OH-terminated amorphous InGaZnO<sub>4</sub> (6.9 OH nm⁻²), surface Zn atom (bonded to 3 O, and to Cl of the adsorbate; 0.8 Å below the adsorbate-free surface's top heavy atom) beside intact adsorbed Si2Cl6, coverage 0.86 per nm² by PBEsol ΔSCF on r²SCAN+rVV10 geometries (remark: its lab check passed, but had no case like this; one small patch, and a learned potential made the glass; the surface is metastable, as it has a lower form; its calibration, in a metal, may not carry over; at best metastable, as a reacted form is lower; a bond of the surface opens) -> core-level Zn 2p3/2 binding energy (from the vacuum level of the adsorbate-free surface, calibrated to one measured line) 1026.60 eV
wurtzite (B4) ZnO with a bare (10-10) surface, surface Zn atom (bonded to 3 O; 0.3 Å below the surface's top heavy atom; one of 8 alike) by r²SCAN ΔSCF on r²SCAN+rVV10 geometries (remark: its calibration, in a metal, may not carry over) -> core-level Zn 2p3/2 binding energy (from the vacuum level, calibrated to one measured line) 1026.92 eV